First-principles data

formula  symmetry  method  remark  maximum zone-center phonon frequency (no LO-TO splitting) [1/cm]
CdPb4SeTe4  Imm2  SG4  without LO-TO splitting  153
Mg₂ScHg  I4/mmm  PET-OMat-S (machine-learned potential)  without LO-TO splitting  238
Ni₃CuInBi  P3m1  PET-OMat-S (machine-learned potential)  without LO-TO splitting  196
Ti₃Ru₃Si₂Ge  P6̄  MACE-MPA-0 (machine-learned potential)  doubtful: it relaxed to a cell whose proportions differ from the given one's by over 8%; without LO-TO splitting  435